Calculated properties

reaction Ru(tmm)(CO)3(g) + 3 H2(g) → Ru(s) + C2H4(g) + 3 CO(g) + 2 CH4(g), tmm: trimethylenemethane | optB88-vdW//rev-vdW-DF2 (remark: this method missed its lab check, putting depositions too far uphill) | electronic energy change of the reaction, ΔE: 0.27 eV | reaction free energy at 200 °C with each gas at 1 bar: -1.17 eV | reaction free energy at 300 °C with each gas at 1 bar: -1.52 eV | reaction free energy at 400 °C with each gas at 1 bar: -1.85 eV
reaction Mo(N(CH3)2)4(g) + 2 Si2H6(g) → Mo(s) + 4 SiH3N(CH3)2(g) | RPBE//rev-vdW-DF2 (remark: this method missed its lab check, putting depositions too far uphill) | electronic energy change of the reaction, ΔE: -2.65 eV | reaction free energy at 200 °C with each gas at 1 bar: -3.35 eV | reaction free energy at 300 °C with each gas at 1 bar: -3.51 eV | reaction free energy at 400 °C with each gas at 1 bar: -3.66 eV
reaction RhCp(CO)2(g) + 5 O2(g) → Rh(s) + 5 CO2(g) + 2 CO(g) + 5/2 H2(g) | rev-vdW-DF2 (remark: this method missed its lab check, putting depositions too far uphill) | electronic energy change of the reaction, ΔE: -18.99 eV | reaction free energy at 200 °C with each gas at 1 bar: -21.31 eV | reaction free energy at 300 °C with each gas at 1 bar: -21.71 eV | reaction free energy at 400 °C with each gas at 1 bar: -22.13 eV
reaction IrCp(CO)2(g) + 29/4 O2(g) → Ir(s) + 7 CO2(g) + 5/2 H2O(g) | RPBE//rev-vdW-DF2 (remark: this method missed its lab check, putting depositions too far uphill) | electronic energy change of the reaction, ΔE: -30.80 eV | reaction free energy at 200 °C with each gas at 1 bar: -31.03 eV | reaction free energy at 300 °C with each gas at 1 bar: -31.13 eV | reaction free energy at 400 °C with each gas at 1 bar: -31.23 eV
reaction Ti(N(CH3)2)4(g) + 2 SiHCl3(g) → TiSi2(s) + 4 CH3NCH2(g) + 6 HCl(g) | optB88-vdW//rev-vdW-DF2 (remark: this method missed its lab check, putting depositions too far uphill) | electronic energy change of the reaction, ΔE: 10.04 eV | reaction free energy at 200 °C with each gas at 1 bar: 4.66 eV | reaction free energy at 300 °C with each gas at 1 bar: 3.68 eV | reaction free energy at 400 °C with each gas at 1 bar: 2.70 eV